DFT results

| Crystal | System | Theory | Mean Z* of Zr [e] | Mean Z* of O [e] | Mean Z* of N [e] | Mean Z* of Cl [e] |
|---|---|---|---|---|---|---|
| polar orthorhombic (Pca21) ZrO₂ with N on 1.56% of the anion sites and Cl on 1.56% of the anion sites | stress-free, Zr32O62NCl cell | r2SCAN+rVV10 | 5.36 | -2.69 | -3.27 | -1.18 |